Calculated properties

DFT-PBEsol run on Hf diffusion along the coincidence interface of Cu(111) with bcc Ta(110), 14:10 interface supercell, azimuthal rotation 10.2°, misfit strain of 3.1% and -2.7% taken up by Ta (remark: the same calculation in r2SCAN missed its lab check; an idealized interface) finished: E_m(Hf_Cu–V_Cu) along [-101] = 1.77 eV, E_m(Hf_Cu–V_Cu) along [1-21] = 1.77 eV